Calculations on Sr2ZnAsSb [Cmc21] with DFT (r2SCAN) yield a volume per atom of 30 Å^3/atom.

With DFT (PBEsol), we obtain for AuAgPt8 [P2/m, no. 10] a volume per atom of 15 Å^3/atom.

With HSEsol, we obtain for Ti3Ga3Al2 [Pmmm] a volume per atom of 15 Å^3/atom.

Calculations on Ta5Pt [C2/m] with EAM (force field) yield a volume per atom of 18 Å^3/atom.

With MACE-MPA-0 (machine-learned potential), we obtain for Al7Sb5As2 [R3m] (at 4.5 GPa) a volume per atom of 26 Å^3/atom.

With DFT (LDA), we obtain for MgZnSSe [Pm] (-1.6% biaxial strain in the (001) plane) a volume per atom of 21 Å^3/atom.

With MACE-MPA-0 (machine-learned potential), we obtain for Al5W2Ti [P4/mmm, no. 123] a volume per atom of 15 Å^3/atom.

With MACE-MPA-0 (machine-learned potential), we obtain for Fe4SiGe3 [Im-3m, no. 229] a volume per atom of 11 Å^3/atom.